Computed values

LDA (VWN) predicts that Sn2MgGeO4 [I4mm] (remark: doubtful: it includes the strain energy of another functional's geometry) has an excess enthalpy over a mechanical mixture of I4mm MgSn3O4 and I4mm MgGe3O4 of 9.031 meV/atom.